* amorphous SiO2 of low density, one CO2 molecule, at one cell's lowest site, centred 3.18 Å from the nearest atom of the undisturbed glass, closest contact O to O 2.97 Å, at rest: r²SCAN+rVV10 (remark: the glass is a bond-switching model) highest harmonic eigenfrequency of the guest with the glass immobilised 2410 1/cm, 2nd highest harmonic vibrational wavenumber of the guest in the rigid glass 1350 1/cm, harmonic wavenumber ν̃ of the 3rd highest guest mode in a rigid glass matrix 640 1/cm, harmonic wavenumber ν̃ of the 4th highest guest mode in a rigid glass matrix 640 1/cm, harmonic wavenumber ν̃ of the 5th highest guest mode in a rigid glass matrix 100 1/cm, harmonic wavenumber ν̃ of the 6th highest guest mode in a rigid glass matrix 70 1/cm
* elemental silicon-I, defect pair of a substitutional B atom and an interstitial Co atom, charge 0, spin 1, about C3v symmetry, nucleus: B with 4 Si at 2.09 to 2.15 Å and 1 Co at 2.17 Å, part of the defect, 2.17 Å from the atom with the most spin: DD-PBE0 on HSE06 geometries isotropic hyperfine parameter a for ¹¹B 0.94 MHz, axial part b of the boron-11 hyperfine tensor (where A∥ = a + 2b) 0.12 MHz, e²qQ/h for ¹¹B -0.52 MHz, Voronoi spin population of the atom 0.079 electrons
* amorphous InGaZnO4 quenched at 270 K/ps, O atom (bonded to 1 In and 2 Ga; 2.88 Å from the defect) at an O vacancy (charge 0; the missing O was bonded to 2 In, 1 Ga and 1 Zn; nearest metals Ga at 1.5 Å, Zn at 2.2 Å, In at 2.3 Å, In at 2.8 Å and Ga at 3.3 Å): r²SCAN (remark: such values missed their lab check; a learned potential made the glass) nuclear quadrupole coupling constant C_Q of ¹⁷O 5.95 MHz, EFG asymmetry parameter η 0.34
* monoclinic hafnium(IV) oxide, missing O atom, charge -1, spin 1/2, on the O site with 4 Hf at a mean 2.20 Å, about C1 symmetry, nucleus: Hf with 6 O at 2.08 to 2.26 Å, with the most spin: DD-PBE0 on HSE06 geometries Voronoi spin population of the atom 0.245 electrons